- SiGe11 in P3m1, Ga-for-Si substitution (Ga_Si), substituted fraction x = 1/4: DFT-PBE a 4.040 Å, unit-cell parameter c 19.99 Å, average of the 4 shortest interatomic distances from the doping site 2.464 Å, volumetric strain based on volume per atom -0.207 %
- LiAc4HgGe2 in R-3m, Zn-for-Hg substitution (Zn_Hg), substituted fraction x = 1/4: DFT-r2SCAN a 5.583 Å, unit-cell parameter c 27.39 Å, average of the 8 shortest interatomic distances from the doping site 3.287 Å, volumetric strain based on volume per atom -0.720 %